Calculated properties

* NiRu (P4/mmm), on the lattice of NiFe: DFT (PBEsol) mean NN distance 2.474 Å, avg. NN distance at the Ru site (12 neighbors) 2.480 Å
* SnGe3Si12 (R3m), +1.5% biaxial strain in the (0001) plane, other dimensions held: PET-MAD-S 1.6 (machine-learned potential) strain energy 5.754 meV/atom, average of the two in-plane principal stresses (tension taken as positive) 2.780 GPa
* orthorhombic PbCl2, biaxial ε∥ = +1.2%, (010) plane: PET-OMat-S (machine-learned potential) strain energy 0.445 meV/atom, average of the two in-plane principal stresses (tension taken as positive) 0.194 GPa
* Ge5Si9 (R3m), under uniaxial strain of -1.5% in the [0001] direction: GFN1-xTB (tight binding) average volume per atom 23 Å3/atom
* La2Ge (P63/mmc): DFT (PBE) elastic stiffness coefficient c33 81.25 GPa, elastic stiffness coefficient c44 25.13 GPa
* TiZrHf2O8 (Cm), under 4 GPa: hybrid DFT (HSE06) calculated minimum vertical band gap 4.704 eV
* ZrTiSrBaO6 (F-43m): DFT (PBEsol) (remark: doubtful) harmonic average of the effective mass of holes over crystal directions 1.189 m₀
* InGa2AsSb2 (Imm2): DFT (PBE) (remark: doubtful: it includes the strain energy of another functional's geometry) formation energy from the elements -0.2 eV per atom
* calcite-type CdCO3: DFT (LDA) wavenumber of the lowest-lying optical phonon at the Brillouin zone centre (negative if imaginary) 81.74 cm⁻¹
* K3SI (R3): DFT (PBE) wavenumber of the lowest-lying optical phonon at the Brillouin zone centre (negative if imaginary) 27.42 cm⁻¹, ε∞ (isotropic average) 2.853, long-wavelength index of refraction (isotropic average) 1.689
* delafossite YCuO2 (R-3m), +1% uniaxial strain along [0001]: DFT (PBEsol) average volume per atom 15 Å3/atom
* AgCo5Sn2 (Pm): DFT (LDA) average volume per atom 13 Å3/atom
* zinc-blende AlAs, under uniaxial strain of +0.75% in the [111] direction: MACE-MPA-0 (machine-learned potential) wavenumber of the lowest-lying optical phonon at the Brillouin zone centre (negative if imaginary) 327.3 cm⁻¹
* GeSnO4 (Cmmm): SevenNet-0 (machine-learned potential) formation energy from the elements -1.6 eV per atom
* TaWN2 (Pmm2), -0.5% biaxial strain in the (010) plane: DFT (PBEsol) (remark: without LO-TO splitting) highest Γ-point phonon frequency 610 cm⁻¹
* CdMg4O5 (I-4m2): r2SCAN+rVV10 calculated band-gap energy 2.3 eV
* AlGaInP3 (C222_1): DFT (PBEsol) B0 79 GPa
* MgCaGe (F-43m): PBE+D3 (remark: without LO-TO splitting) highest Γ-point phonon frequency 234 cm⁻¹
* InScSe2Te, two-dimensional structure: HSEsol (remark: doubtful) ionisation energy 5.3 eV
* GeSc4Te7 (P-3m1), biaxial ε∥ = -0.8%, (0001) plane: rev-vdW-DF2 calculated band-gap energy 0.3 eV
* skutterudite NiAs3: SevenNet-l3i5 (machine-learned potential) Voigt–Reuss–Hill shear modulus 34.31 GPa, Young's modulus E in the Hill approximation 92.08 GPa, elastic stiffness coefficient c11 164.1 GPa, elastic stiffness coefficient c12 63.69 GPa, elastic stiffness coefficient c44 26.48 GPa, Voigt-Reuss-Hill Poisson ratio ν_VRH 0.342
* Ir3RuO8 (R-3), -2.4% biaxial strain parallel to (0001), zero out-of-plane strain: DFT (PBE) (remark: doubtful) near-Fermi-level density of states (DOS, window half-width ≈ 0.4 eV) 0.574 states/eV per atom
* TaWNb2O8 (Pmmm): LDA (VWN) near-Fermi-level density of states (DOS, window half-width ≈ 0.4 eV) 0.448 states/eV per atom
* CuZr (Pm-3m), +2% biaxial strain in the (111) plane: PET-OMat-S (machine-learned potential) average volume per atom 18 Å3/atom
* Ba2FeNbO6 (P4/mmm), started as Amm2: DFT (PBEsol) formation energy from the elements -2.6 eV per atom
* InSbSe2Te (R3m): optB88-vdW (remark: without LO-TO splitting) highest Γ-point phonon frequency 180 cm⁻¹
* ZnCdAsF (P-6m2), under 6 GPa: DFT (r2SCAN) average volume per atom 20 Å3/atom
* SnGe2Se3 (C2/m), under 3 GPa: DFT (PBE) average volume per atom 23 Å3/atom
* CoPt7Ni6 (C2/m): DFT (LDA) average volume per atom 13 Å3/atom
* SnSi3O8 (P3): revPBE (remark: doubtful) harmonic average of the effective mass of holes over crystal directions 2.451 m₀
* LuRbAsI (R3m): DFT (PBEsol) (remark: without LO-TO splitting) highest Γ-point phonon frequency 171 cm⁻¹
* CdBe3O4 (I-42m): PBE+D3(BJ) formation energy from the elements -2.1 eV per atom